DFT results

crystal & functional & remark & interfacial work of separation [J m⁻²] \\
\hline
LiPb(11-20)/NaF(100), fit 2 & r2SCAN+rVV10 & this method failed a lab check: work of separation & 0.311 \\